With RPBE, we obtain for an Pd(110) substrate with a pseudomorphic Ru coating (remark: the same calculation in r2SCAN+rVV10 missed its lab check on wetting; the slab's magnetism may be an artefact) a burial energy per atom of the first monolayer, below the substrate's top layer of -0.50 eV.